{"compound": "polar orthorhombic (Pca21) Hf0.5Zr0.5O2 with Gd on 3.12% of the cation sites and F on 1.56% of the anion sites", "system": "stress-free, one quasi-random Zr16Hf15GdO63F cell", "method": "HSE06", "⟨ε^S⟩, static relative permittivity": 22.7, "static dielectric constant for E ∥ a (long axis), clamped cell": 19.7, "clamped static relative permittivity along b": 24.5, "static dielectric constant along the polar c axis at fixed strain": 24.1}
{"compound": "intermediate in the aqueous cleavage of the Si-O bond of Si(CH2NH2)(OH)2-OSiH3 (a cluster model of a low-k film or a silane's monolayer) by F⁻", "system": "3 further explicit waters, etchant at 1 mol/L, associative path; at this point: adduct", "method": "ωB97M-V/SMD//B3LYP-D4", "Si–O(leaving group) Wiberg bond index": 0.52, "partial charge on the central Si from IAO population analysis [e]": 1.80, "IAO atomic charge on the departing O atom [e]": -1.02, "bond order (Wiberg) of the new Si–F linkage": 0.44}
{"compound": "c-Si", "system": "Sn_{Si}–V_{Si} pair, charge -1, spin 1/2, about C2h symmetry, nucleus: Si with 4 Si at 2.35 to 2.36 Å, 3.89 Å from the atom with the most spin, mean of 4 alike", "method": "PBEsol on HSE06 geometries", "remark": "sensitive to the k-mesh; the isotropic part lacks core polarization", "isotropic part of the ²⁹Si hyperfine tensor [MHz]": -6.62, "²⁹Si anisotropic hyperfine parameter b (with A∥ = a + 2b) [MHz]": -2.15}
{"compound": "SiHOH(a) → OH(a) + SiH(a) on the ruthenium (10-11) surface", "method": "rev-vdW-DF2", "remark": "this method missed its lab check", "intrinsic activation energy of the surface step, from the adsorbed reactant [eV]": 0.71}
{"compound": "rock-salt MgO with 2 Ba for Mg in 16 formula units", "system": "one quasi-random cell, stress-free, space group Fmm2, pseudocubic axes a ≤ b ≤ c", "method": "LDA", "remark": "not checked against measurements; the rock-salt cell is partly reconstructed; includes local shifts around the defects", "site-averaged Mg polar displacement δa [Å]": 0.000, "avg. Mg polar shift ∥ b [Å]": 0.210, "average polar displacement of Mg along c [Å]": 0.210, "ionic polarization P_ion (nominal charges) [μC cm⁻²]": 46.8}
{"compound": "gallium-doped wurtzite Al0.83Sc0.17N (8.33% of cation sites)", "system": "zero stress, one Al36Sc8Ga4N48 special quasirandom structure (SQS)", "method": "LDA", "remark": "the same calculation in r2SCAN+rVV10 missed its lab check", "electronic dielectric constant in the basal plane": 5.01, "ε∞ parallel to c": 5.25}
{"compound": "aqueous cleavage of the Si-O bond of Si(OH)-O at a corner of the cube Si8O12, whose other corners bear H (a cluster model of SiO2) by H3PO4", "system": "3 additional explicit water molecules, 1 M etchant, associative mechanism", "method": "ωB97M-V/SMD//B3LYP-D4", "remark": "this method missed its lab check", "reactant complex (RC) electronic energy relative to infinitely separated reactants [kJ mol⁻¹]": -51.4, "electronic energy of TS1 (Si–O bond formation) relative to the isolated reactants [kJ mol⁻¹]": -11.5, "electronic energy of INT (adduct) relative to infinitely separated reactants [kJ mol⁻¹]": -12.3, "ΔEel(TS2, Si–O cleavage + 2 H transfers) vs. separated reactants [kJ mol⁻¹]": 16.0, "electronic energy of the product complex relative to the isolated reactants [kJ mol⁻¹]": -37.2}
{"compound": "aqueous cleavage of the Si-C bond of Si(OH)3-CH=CH2 (a cluster model of a low-k film, as made or after a plasma) by F⁻", "system": "3 additional explicit water molecules, 1 M etchant, associative mechanism", "method": "ωB97M-V/SMD//B3LYP-D4", "remark": "this method missed its lab check", "gas-phase electronic energy term in the Gibbs free energy barrier ΔG‡ at 25 °C [kJ mol⁻¹]": -17.0, "contribution of implicit solvation to the free energy of activation at 25 °C [kJ mol⁻¹]": 91.3, "ΔZPVE term in ΔG‡ (25 °C) [kJ mol⁻¹]": 5.6, "ΔH‡_thermal (25 °C, excl. ZPE) [kJ mol⁻¹]": -5.7, "−TΔS‡ at 25 °C [kJ mol⁻¹]": 67.0}
{"compound": "slab model of the orthorhombic Pca21 Hf0.5Zr0.5O2 (100) surface (free-standing, 6 cation layers)", "system": "clean slab, polar axis along c, alternating Hf/Zr layers, in-plane lattice constants optimized, areas and face polarity labels taken from the as-cut slab", "method": "PBEsol on r2SCAN+rVV10 geometries", "remark": "not checked against measurements; the film left that phase as it relaxed, and what it became depends on the search", "slab energy in excess of the bulk crystal divided by the total area of both surfaces [J m-2]": 1.104, "energy difference E − Em (m: bulk monoclinic P21/c phase) [meV per cation]": 348.2, "E_vac at the face with positive polarisation charge referenced to E_vac at the face with negative polarisation charge [eV]": -0.01}
{"compound": "amorphous Ti35Al15N50 with one added Rh atom", "system": "seeded in the largest open-volume sites and relaxed, site-averaged", "method": "r²SCAN", "remark": "a learned potential made the glass", "Bader charge of Rh at its equilibrium site [e]": -0.43, "Bader volume of Rh at its equilibrium site [Å3]": 19.2, "magnetic moment of Rh at its equilibrium site [μ_B]": 0.0, "nearest-neighbor distance of Rh in the relaxed structure [Å]": 2.05}
{"compound": "the fourth transition state in the aqueous cleavage of the Si-N bond of SiF3-NHSiH3 (a cluster model of silicon nitride) by NH2O⁻", "system": "3 further explicit waters, etchant at 1 mol/L, associative path; at this point: H transfer", "method": "ωB97M-V/SMD//B3LYP-D4", "Si–N(leaving group) Wiberg bond index": 0.65, "partial charge on the central Si from IAO population analysis [e]": 1.89, "IAO atomic charge on the departing N atom [e]": -1.20}
{"compound": "N_O in amorphous In-Ga-Zn-O (In:Ga:Zn = 2:1:1)", "system": "in place of an O atom that had three In nearest neighbors at 2.02, 2.06 and 2.12 Å", "method": "DD-PBE0", "remark": "a learned potential made the glass; not checked against measurements, and a related check on crystals missed; one site in one model", "(−/+) transition level below the conduction band [eV]": 0.84, "(−/+) transition level above the valence band [eV]": 2.14}